DFT results

Compound, Space group, Functional, Remark, Result
rhombohedral YI₃(0001) with an orthorhombic Ta₃N₅(001) overlayer, -, r2SCAN+rVV10 with HSE06 band edges, -, Ev(Ta₃N₅) - Ev(YI₃) 2.18 eV; Ec(Ta₃N₅) - Ec(YI₃) 1.03 eV
"P-1 HfZrO4(001) [baddeleyite (001)] on Fm-3m HfO2(110), fit 2", -, r2SCAN+rVV10, -, work per unit area to separate the interface into two free surfaces 2.05 J m-2; d_min (film–substrate) 1.98 Å; interfacial dipole energy 1.01 eV
single-layer ZrNCl on an Ir(100) electrode, -, r2SCAN+rVV10 with HSE06 band edges, "this method failed a lab check: a barrier's change between two contacts, against spectra", Schottky barrier to the conduction band 0.453 eV; Schottky barrier to the valence band 2.43 eV
F-43m ZnTe(110) on R-3 MnTiO3(10-14), -, r2SCAN+rVV10, -, work per unit area to separate the interface into two free surfaces 0.517 J m-2; d_min (film–substrate) 1.98 Å; interfacial dipole energy 0.403 eV
PtTeS/PdS₂ heterobilayer, -, r2SCAN+rVV10, -, binding energy Eb 16.9 meV Å⁻²; interlayer distance 3.07 Å; interface dipole potential step 0.309 eV
orthorhombic NbB(001) on top of cubic CaO(100), -, r2SCAN+rVV10, this method failed a lab check: work of separation, work per unit area to separate the interface into two free surfaces 1.25 J m-2
cubic KMnF₃(100) on top of cubic NaBr(100), -, r2SCAN+rVV10, -, work per unit area to separate the interface into two free surfaces 0.688 J m-2; d_min (film–substrate) 2.54 Å; interfacial dipole energy -1.21 eV
Bi(0001) on TiO2(110) (rutile structure), -, r2SCAN+rVV10, -, interfacial distance 2.34 Å
cubic CdS(110) on top of monoclinic Pb₂O₃(101̄), -, r2SCAN+rVV10, -, work per unit area to separate the interface into two free surfaces 0.882 J m-2; d_min (film–substrate) 1.65 Å; interfacial dipole energy -0.0873 eV
Pmn21 WTe2(001) on F-43m BeS(110), -, r2SCAN+rVV10, -, d_min (film–substrate) 3.63 Å; interfacial dipole energy -0.0284 eV
P-6m2 WC(11-20) on P3221 SiO2(10-10), -, r2SCAN+rVV10, -, d_min (film–substrate) 1.85 Å
PbI₂/SnSe₂ heterobilayer, -, r2SCAN+rVV10 with HSE06 band edges, -, Ec(PbI₂) - Ec(SnSe₂) 0.767 eV
"monoclinic Ga₂O₃(100) with a rock-salt NiO(100) overlayer, lattice match 2", -, r2SCAN+rVV10 with HSE06 band edges, -, Ev(NiO) - Ev(Ga₂O₃) 1.81 eV; Ec(NiO) - Ec(Ga₂O₃) 2.27 eV
α-Ta(110) on top of monoclinic InGa₃N₄(010) [wurtzite (11-20)], -, r2SCAN+rVV10, this method failed a lab check: work of separation, work per unit area to separate the interface into two free surfaces 3.35 J m-2
rhombohedral Bi(0001) on top of rhombohedral RbLuO₂(101̄4), -, r2SCAN+rVV10, -, d_min (film–substrate) 3.14 Å; interfacial dipole energy 1.12 eV
Ti₈W₇, "P4₂/mnm, no. 136", r²SCAN, -, net magnetic moment μ 0.00 Bohr magnetons per atom